Bi$_4$Te$_3$O$_4$ (Amm2, No. 38) / HSE06 / calculated band-gap energy 0.00 eV
Cs$_2$RuBrCl$_5$ (I4mm, No. 107) / MACE-MPA-0 (machine-learned potential) / G$_{VRH}$ 4.25 GPa / Young's modulus (Voigt–Reuss–Hill average) 10.87 GPa / highest Gamma-point phonon wavenumber of the calculated cell 285.3 cm⁻¹ / alloy formation enthalpy from the Fm$\bar{3}$m parent compounds Cs$_2$RuBr$_6$ and Cs$_2$RuCl$_6$ 1.913 meV atom⁻¹ / VRH Poisson's ratio 0.281 / polycrystalline longitudinal elastic wave velocity v$_l$ 2.039 km/s